Simulation summary

1. MgCd2C3N6 in C2/m, (010) surface, 5.2 Å film: HSE06@PBE CBM depth below vacuum 2.41 eV
2. trigonal Zn₆SSe₅ in P3m1, nitrogen substituting for sulfur, substituted fraction x = 1/4: GGA-PBEsol substitutional energy 3.20 eV
3. Sn2Ge3Si3 in Pm, neutral Ge-on-Sn antisite (site 1 of 2), 32-atom cell, from the pure elements: GGA-PBE defect formation energy -0.29 eV
4. Si, (001) slab, t ≈ 10 Å, outermost Si atoms replaced with Ge: optB88-vdW (remark: doubtful) DOS near EF (about ±0.2 eV) 0.390 states/eV per atom
5. orthorhombic Ni₄GeSi in Pmn2₁, (100) surface, slab thickness = 5.6 Å: PET-MAD-S 1.6 (machine-learned potential) specific surface energy 1.95 J m⁻²
6. Sc4InN5 in Immm, (010) surface, 9.0 Å film: GGA-PBEsol calculated smallest valence-to-conduction band gap at the same k-point 0.699 eV
7. orthorhombic NiGe in Pnma, (010) surface, slab thickness = 5.1 Å: GGA-PBE electron work function 4.44 eV
8. alpha-quartz GeO₂ in P3₁21, (0001) surface, slab thickness = 7.6 Å: PBE0@PBE calculated VBM–CBM gap 5.34 eV; vs observed: bulk GeO2 (hexagonal, quartz type, P3121): band gap 6.6 eV